r2SCAN meta-GGA predicts that Ge2Sc2STe4 [Cm] has an average of the 6 shortest interatomic distances from the Sc site of 2.891 Å. GGA-PBE gives Bi<sub>2</sub>ScFeO<sub>6</sub> [Cm, #8] an average of the 6 shortest interatomic distances from the Sc site of 2.162 Å. GGA-PBE predicts that ordered ScSbSe<sub>0.5</sub>Te<sub>2.5</sub> [Pm, #6] has an average of the 6 shortest interatomic distances from the Sc site of 2.916 Å. GGA-PBE gives Ge2Sc2Te5 [Cm] an average of the 6 shortest interatomic distances from the Sc site of 2.958 Å. r2SCAN meta-GGA gives Ge4ScBi3Te10 [Pm] an average of the 6 shortest interatomic distances from the Sc site of 2.993 Å. GGA-PBE predicts that Pb<sub>2</sub>ScTaS<sub>6</sub> [C2/m, #12] has an average of the 6 shortest interatomic distances from the Sc site of 2.575 Å. GGA-PBEsol predicts that wolframite-type ScNbO4 [P2/c] has an average of the 6 shortest interatomic distances from the Sc site of 2.113 Å.